First-principles data

According to GGA-PBEsol, the (11-20) surface of Nb4C3 [R3m] (7.8 Å film) has a density of states within about 0.2 eV of the Fermi level of 0.722 states/eV per atom.